HCOOH* on CO-precovered Ir(111), 3.9 CO nm⁻² (1.03 nm² cell) was studied in rev-vdW-DF2, where its d_min(O–Ir), adsorbate O to surface Ir equals 2.19 Å, its max. O-C bond length (adsorbate) equals 1.30 Å, its d(C–H) in the adsorbate equals 1.10 Å and its d(O–H) in the adsorbate equals 1.02 Å.
MoO2Cl2 adsorbed on bare IrO2(110) (coverage 0.83 per nm², intact) was studied in rev-vdW-DF2 (remark: the thin slab distorts; at best metastable, as a reacted form is lower in r2SCAN+rVV10), where its d_min(O_ads-Ir_surf) equals 2.00 Å.